First-principles data

[r²SCAN+rVV10] low-cristobalite SiO2(101) (single-silanol coverage: 4.9 nm⁻²), band of the Hf-O stretch of OH bonded to Hf (mixed with the bend of OH bonded to Hf; the lower in wavenumber of 2 such; one mode per cell) at the reacting site before the step Hf-O-H* + SiMe3(NMe2) → Hf-O-SiMe3* + HNMe2 (earlier: HfCl4 binds at O-H and loses Cl as HCl, then H2O replaces the grafted group's Cl with OH, releasing HCl (three times)), 1.6 nm² surface cell (remark: less sure, as it couples to atoms that were held): relative contribution of the named vibration to the band = 55 %
[r²SCAN+rVV10] (0001) surface of β-Si3N4 bearing 6.0 NH2 and 6.0 NH per square nanometer, band of the bend of CH bonded to two C and Ru (mixed with the C-C stretch of CH bonded to two C and Ru; the 2nd highest in wavenumber of 4 such; one mode per cell) at the reacting site after the step N-H* + Ru(EtCp)(dmpd) → N-Ru(EtCp)* + Hdmpd (dmpd = 2,4-dimethylpentadienyl), 1.5 nm² surface cell (remark: the product may have lower forms): relative contribution of the named vibration to the band = 47 %